MoNbCN in P4/mmm, No. 123
functional: DFT (PBEsol)
mean density of states in a window of roughly ±0.4 eV centred on EF: 0.578 states/eV per atom

BaSrPdAg₃Ga₄ in I2₁2₁2₁, No. 24, +3% uniaxial strain parallel to [001]
functional: DFT (r2SCAN)
mean density of states in a window of roughly ±0.4 eV centred on EF: 0.506 states/eV per atom
strain energy: 1.121 meV atom⁻¹
longitudinal stress in uniaxial tension (+) or compression (−): 0.766 GPa

MnFeAl in I4mm, No. 107
functional: DFT-LDA
net magnetic moment μ: 0.0 μB/atom

NiAs-type barium oxide, -2% equibiaxial strain in (10-10)
functional: hybrid DFT (HSE06)
remark: doubtful: two programs disagree under PBEsol
hole effective mass mh* harmonically averaged over directions: 0.914 mₑ

NiO₂ (nickel dioxide) in Fm-3m, No. 225
functional: HISS
remark: doubtful: a missing or small moment may come from starting with too little spin, or none
calculated energy gap: 0.0 eV

CdB2Te4 in I422
functional: DFT (PBEsol)
volume: 24 A^3/atom

Rb3NbSe2Te2 in Fmm2
functional: TM
me*: 0.96 mₑ

CeRu₂As₂ in I4/mmm, No. 139, with the lattice vectors of CeRu₂P₂
functional: DFT (r2SCAN)
calculated energy gap: 0.0 eV